First-principles data

We ran PBEsol on intermetallic Zr4AlIn (P-6m2) and found that its mass density is 6.729 g/cm^3, its nearest-neighbor distance averaged over all atoms is 2.858 Å, its cell parameter a is 4.940 Å, its c-axis length is 5.917 Å and its average In-site bond length (11 nearest neighbors) is 3.080 Å.
When chalcopyrite silver aluminum telluride is calculated with PBEsol, the mass density is 5.415 g/cm^3, the nearest-neighbor distance averaged over all atoms is 2.662 Å, the cell parameter a is 6.283 Å, the c-axis length is 12.12 Å and the average Ag-site bond length (4 nearest neighbors) is 2.746 Å. Experimentally, it has a = 6.29, c = 11.83 Å (chalcopyrite).
When diamond cubic tin ((001) biaxial strain, ε = -1%) is calculated with PBEsol, the mass density is 5.738 g/cm^3, the nearest-neighbor distance averaged over all atoms is 2.816 Å, the minimum distance from Sn to its nearest neighbors is 2.816 Å, the largest Sn–ligand distance in the first coordination shell is 2.816 Å and the (001) out-of-plane strain is 1.047 %. Experimentally, unstrained Sn (gray tin, Fd-3m) has a density of 5.75 g/cm³.
We ran PBE on cubic perovskite CsHgF3 (Pm-3m) ((001) biaxial strain, ε = +2%) and found that its mass density is 6.206 g/cm^3, its nearest-neighbor distance averaged over all atoms is 2.535 Å, its minimum distance from Cs to its nearest neighbors is 3.312 Å, its largest Cs–ligand distance in the first coordination shell is 3.370 Å and its (001) out-of-plane strain is -1.572 %.
When Ge3Hf3N8 (P-6) is calculated with PBE, the mass density is 6.844 g/cm^3, the nearest-neighbor distance averaged over all atoms is 1.921 Å, the cell parameter a is 8.595 Å, the c-axis length is 3.282 Å and the average Hf-site bond length (4 nearest neighbors) is 2.037 Å.
We ran PBEsol on lead mercury sulfide (Pb2Hg3S5) (I-4m2) and found that its mass density is 6.794 g/cm^3, its nearest-neighbor distance averaged over all atoms is 2.633 Å, its cell parameter a is 4.273 Å, its c-axis length is 31.50 Å and its average S-site bond length (4 nearest neighbors) is 2.659 Å.
When Sn3SiGe4 (P-43m) (-1.2% biaxial strain in the (001) plane) is calculated with PBEsol, the mass density is 5.355 g/cm^3, the nearest-neighbor distance averaged over all atoms is 2.505 Å, the minimum distance from Si to its nearest neighbors is 2.438 Å, the largest Si–ligand distance in the first coordination shell is 2.438 Å and the (001) out-of-plane strain is 1.079 %.
When gallium indium oxide (GaInO3) (Cm) is calculated with PBEsol, the mass density is 6.417 g/cm^3, the nearest-neighbor distance averaged over all atoms is 1.944 Å, the cell parameter a is 12.52 Å, the b is 3.230 Å, the c-axis length is 6.026 Å and the conventional-cell β is 98.97 °.
When α-silicon nitride is calculated with r2SCAN, the mass density is 3.187 g/cm^3, the nearest-neighbor distance averaged over all atoms is 1.727 Å, the cell parameter a is 7.751 Å, the c-axis length is 5.619 Å and the average Si-site bond length (4 nearest neighbors) is 1.735 Å. In experiments on it, the density is 3.184 g/cm³ (α) and a = 7.748 Å (α, X-ray diffraction).
We ran PBEsol on InGa3B2P6 (P-4m2) and found that its mass density is 4.156 g/cm^3, its nearest-neighbor distance averaged over all atoms is 2.211 Å, its cell parameter a is 3.627 Å, its c-axis length is 16.14 Å and its average B-site bond length (4 nearest neighbors) is 2.096 Å.
When MnGeO3 (R3c) is calculated with PBEsol, the mass density is 5.865 g/cm^3, the nearest-neighbor distance averaged over all atoms is 1.920 Å, the cell parameter a is 5.128 Å, the c-axis length is 13.10 Å and the average Ge-site bond length (6 nearest neighbors) is 1.932 Å. As measured, MnGeO3 (orthopyroxene (enstatite type), Pbca) has a density of 4.777 g/cm³ (X-ray lattice constants).
When NbWS2Se2 (P-6m2) is calculated with PBE+D3(BJ), the mass density is 7.193 g/cm^3, the nearest-neighbor distance averaged over all atoms is 2.501 Å, the cell parameter a is 3.275 Å, the c-axis length is 12.40 Å and the average Nb-site bond length (6 nearest neighbors) is 2.568 Å.
We ran PBE+D3(BJ) on bismuth aluminum oxide (BiAlO3) (R3m) and found that its mass density is 8.433 g/cm^3, its nearest-neighbor distance averaged over all atoms is 1.951 Å, its cell parameter a is 5.371 Å, its c-axis length is 6.715 Å and its minimum distance from Bi to any other atom is 2.290 Å. Measurements on BiAlO3 (perovskite, R3c) find a density of 8.201 g/cm³ (from unit-cell volume).
When GeSnO3 (Amm2) is calculated with PBE, the mass density is 5.720 g/cm^3, the nearest-neighbor distance averaged over all atoms is 1.985 Å, the cell parameter a is 4.015 Å, the b is 5.830 Å, the c-axis length is 5.936 Å and the average Ge-site bond length (5 nearest neighbors) is 2.346 Å.
We ran PBE on InBSb2 (Cm) and found that its mass density is 6.816 g/cm^3, its nearest-neighbor distance averaged over all atoms is 2.342 Å, its cell parameter a is 6.088 Å, its b is 5.221 Å, its c-axis length is 6.076 Å and its conventional-cell β is 111.4 °.
We ran PBEsol on HgS (P63mc) and found that its mass density is 7.538 g/cm^3, its nearest-neighbor distance averaged over all atoms is 2.552 Å, its cell parameter a is 4.170 Å, its c-axis length is 13.61 Å and its average Hg-site bond length (4 nearest neighbors) is 2.553 Å. In experiments on HgS (phase not stated), the density is 7.73 g/cm³.
We ran PBEsol on intermetallic Co3Cu3In2Bi2 (Pmm2) and found that its mass density is 10.05 g/cm^3, its nearest-neighbor distance averaged over all atoms is 2.479 Å, its cell parameter a is 4.339 Å, its b is 5.109 Å, its c-axis length is 7.565 Å and its average Cu-site bond length (11 nearest neighbors) is 2.780 Å.
We ran PBE+D3(BJ) on Ti4ZrSe10 (P-3m1) and found that its mass density is 5.604 g/cm^3, its nearest-neighbor distance averaged over all atoms is 2.572 Å, its cell parameter a is 3.534 Å, its c-axis length is 29.38 Å and its average Ti-site bond length (6 nearest neighbors) is 2.552 Å.
When rocksalt hafnium nitride (Fm-3m) ((001) biaxial strain, ε = -0.8%) is calculated with PBE, the mass density is 13.89 g/cm^3, the nearest-neighbor distance averaged over all atoms is 2.249 Å, the minimum distance from N to its nearest neighbors is 2.249 Å, the largest N–ligand distance in the first coordination shell is 2.274 Å and the (001) out-of-plane strain is 0.316 %. As measured, unstrained HfN (cubic, Fm-3m) has a density of 13.8 g/cm³ (298 K).
We ran PBEsol on TaNb2P3 (Immm) and found that its mass density is 8.030 g/cm^3, its nearest-neighbor distance averaged over all atoms is 2.481 Å, its cell parameter a is 3.553 Å, its b is 5.012 Å, its c-axis length is 10.68 Å and its average P-site bond length (6 nearest neighbors) is 2.513 Å.
When BaFe2HfO6 (P4/mmm) is calculated with PBEsol, the mass density is 8.296 g/cm^3, the nearest-neighbor distance averaged over all atoms is 2.009 Å, the cell parameter a is 3.746 Å, the c-axis length is 7.468 Å and the average Fe-site bond length (6 nearest neighbors) is 1.891 Å.
We ran r2SCAN+rVV10 on Cr2OSI2 (Pmm2) and found that its mass density is 4.842 g/cm^3, its nearest-neighbor distance averaged over all atoms is 2.367 Å, its cell parameter a is 3.557 Å, its b is 4.418 Å, its c-axis length is 8.857 Å and its average I-site bond length (2 nearest neighbors) is 2.693 Å.
When intermetallic Ni3Ru (R-3m) is calculated with PBE, the mass density is 9.747 g/cm^3, the nearest-neighbor distance averaged over all atoms is 2.517 Å, the cell parameter a is 2.577 Å, the c-axis length is 24.62 Å and the average Ru-site bond length (12 nearest neighbors) is 2.574 Å.
We ran PBE on Nb2WIrO8 (Cmm2) and found that its mass density is 8.237 g/cm^3, its nearest-neighbor distance averaged over all atoms is 2.001 Å, its cell parameter a is 6.920 Å, its b is 6.961 Å, its c-axis length is 5.775 Å and its average Ir-site bond length (6 nearest neighbors) is 2.038 Å.